Within HSE06, polar orthorhombic (Pca21) ZrO2 with Al on 12.5% of the cation sites and compensating vacancies on 3.12% of the O sites, with the dopants filling adjacent cation planes in turn, normal to the polar phase's b axis (stress-free, Zr28Al4O62 cell) (remark: not checked against measurements; the polar phase is strongly distorted) is found to have a unit-cell dimension a of 5.228 angstrom, a lattice parameter b of 5.014 angstrom and a c of 5.062 angstrom.
PtTe2 [P-3m1] was studied in r2SCAN (remark: without dispersion, so weakly bound layers or chains may lie too far apart), where its length of lattice vector a equals 4.047 angstrom and its lattice constant c equals 5.510 angstrom. In experiments on it, a = 4.01, c = 5.201 Å (CdI2 type).
layered hexagonal (held flat) AlN with B on 16.7% of the cation sites (clamped to the wurtzite phase's (0001) plane at +1% biaxial strain, one quasi-random Al40B8N48 cell) was studied in r2SCAN+rVV10 (remark: not checked against measurements), where its unit-cell dimension a equals 3.048 angstrom and its c equals 4.683 angstrom.
GaN, layered hexagonal, buckling suppressed by constraint, Gd dopant on 8.33% of cation sites (lattice-matched in plane to wurtzite (0001), biaxially strained by 0%, one SQS supercell (Ga₄₄Gd₄N₄₈)) was studied in LDA (remark: not checked against measurements), where its unit-cell dimension a equals 3.209 angstrom and its c equals 5.091 angstrom.
Within LDA, wurtzite GaN with O on 6.25% of the anion sites and compensating vacancies on 2.08% of the cation sites (stress-free, Ga47N45O3 cell) (remark: not checked against measurements) is found to have a unit-cell dimension a of 3.154 angstrom and a c of 5.133 angstrom.
Within r2SCAN+rVV10, layered hexagonal (held flat) GaN with Ca on 8.33% of the cation sites and Zr on 8.33% of the cation sites (stress-free, one quasi-random Ga40Ca4Zr4N48 cell) (remark: not checked against measurements) is found to have a unit-cell dimension a of 3.401 angstrom and a c of 4.682 angstrom.
Within LDA, layered hexagonal (held flat) GaN with Ca on 8.33% of the cation sites and Ti on 8.33% of the cation sites (stress-free, one quasi-random Ga40Ca4Ti4N48 cell) (remark: not checked against measurements) is found to have a unit-cell dimension a of 3.356 angstrom and a c of 4.573 angstrom.
Within r2SCAN+rVV10, layered hexagonal AlN co-doped with 12.5 cat% Zn and 12.5 cat% Ti, held flat (fully relaxed Al₃₆Zn₆Ti₆N₄₈ supercell, one special quasi-random structure) (remark: not checked against measurements) is found to have a unit-cell dimension a of 3.329 angstrom and a c of 4.218 angstrom.